Simulation summary

With r2SCAN+D3(BJ), we obtain for a SeZn(101) slab in P4$_2$/mnm (10.4 Å thick layer) an EA of 3.58 eV. As measured, SeZn (F-43m) has an electron affinity of 4.09 eV (approximate value).
Calculations on a S$_2$Zr(001) slab in Fd$\bar{3}$m (7.7 Å thick layer) with HISS yield an EA of 4.88 eV.
Calculations on a rhombohedral BaBiO$_3$(11$\bar{2}$0) slab (12.4 Å thick layer) with HSE06 yield an EA of 3.68 eV.
With PBEsol+D3, we obtain for the (010) surface of Cs2SrSn2Se4 in C2/m (4.2 Å film) (remark: doubtful: the cells may differ in a second way, such as a distortion that only some of them made, so their differences needn't come from the stated change) an EA of 2.97 eV.
Calculations on a 2D slab of AlInS$_3$ in Cmc2$_1$ (2-layer-thick film) with HISS yield an EA of 4.24 eV.
With SCAN, we obtain for a LaSe$_2$(100) slab in Immm (4.3 Å thick layer) an EA of 3.31 eV.
With HISS, we obtain for a MgO$_3$Zn$_2$(110) slab in C222$_1$ (12.9 Å thick layer) an EA of 3.82 eV.
With r²SCAN, we obtain for a MoO$_6$V$_2$(101) slab in P4$_2$/mnm (8.1 Å thick layer) an EA of 5.49 eV.
Calculations on a sheet of In2Sb4Te9 in Cm (2 layers) with HSE06+D3 (remark: doubtful) yield an EA of 4.63 eV.
Calculations on the (001) surface of RbSbO2 in C2/c (7.0 Å film) with BEEF-vdW yield an EA of 2.06 eV.
Calculations on a BeBr$_4$Cu$_2$(100) slab in I$\bar{4}$2m (11.2 Å thick layer) with r2SCAN+SOC yield an EA of 3.21 eV.
With HSEsol, we obtain for a 2D slab of SSeSn in C2/m (2-layer-thick film) an EA of 5.14 eV.
Calculations on a zinc-blende BeO(110) slab (13.4 Å thick layer) with LAK yield an EA of 1.16 eV. Experimentally, BeO (P63mc) has an electron affinity of 1.5 eV.
With BLYP, we obtain for a 2D slab of F$_8$HfSn$_2$ an EA of 1.43 eV.
Calculations on the (11-20) surface of CeTi2O6 in P-31m (10.1 Å film) with r²SCAN yield an EA of 5.42 eV.
Calculations on a CdTe(101) slab in P4$_2$/mnm (11.9 Å thick layer) with r²SCAN yield an EA of 3.79 eV. In experiments on CdTe (F-43m), the electron affinity is 4.5 eV (300 K).
With HSE06, we obtain for the (11-20) surface of KRhF6 in R-3m (11.3 Å film) (remark: doubtful: this k-mesh is coarse for a metal) an EA of 8.15 eV.
With r²SCAN, we obtain for a BaCaCdSb$_2$(100) slab in Cmc2$_1$ (9.4 Å thick layer) an EA of 2.78 eV.
With PBEsol+D3, we obtain for a BaCF(010) slab in C2/m (6.5 Å thick layer) an EA of 0.42 eV.
With LAK, we obtain for a Mg$_3$S$_2$Se(010) slab in Cc (12.2 Å thick layer) an EA of 2.87 eV.
With vdW-DF3-opt1, we obtain for the (100) surface of BaBiS2F in P4/nmm (4.2 Å film) an EA of 4.48 eV.
Calculations on a CaSiSr(110) slab in F$\bar{4}$3m (10.4 Å thick layer) with HSE12s yield an EA of 2.59 eV.
Calculations on the (11-20) surface of Ca3STe2 in P-3m1 (6.4 Å film) with SCAN+rVV10 yield an EA of 2.76 eV.
Calculations on a 2D slab of Br$_4$CrLi with HSE06 yield an EA of 5.17 eV.
With HSEsol, we obtain for the (11-20) surface of Sr3Bi2 in P-3m1 (14.1 Å film) an EA of 2.98 eV.
With r²SCAN, we obtain for an Al$_2$As$_2$BP(11$\bar{2}$0) slab in P3m1 (7.5 Å thick layer) an EA of 4.32 eV.
Calculations on a Br$_4$Cs$_2$I$_2$Sn(100) slab in I4/mmm (7.9 Å thick layer) with GAM yield an EA of 4.75 eV.
With r²SCAN, we obtain for a Cd$_2$PoS(110) slab in I$\bar{4}$2d (8.9 Å thick layer) an EA of 4.08 eV.
Calculations on a beta-NaFeO2-type MgN$_2$Sn(100) slab (14.8 Å thick layer) with HSE06 yield an EA of 4.01 eV.
Calculations on the (010) surface of Pb4SnSe2Te3 in C2/m (8.9 Å film) with HSE06 yield an EA of 3.55 eV.
Calculations on an AgScSrTe$_3$(001) slab in P2$_1$/m (9.5 Å thick layer) with HSE06 yield an EA of 3.79 eV.
Calculations on a Bi$_2$S$_2$Se(010) slab in Immm (11.1 Å thick layer) with HSE06 yield an EA of 4.02 eV.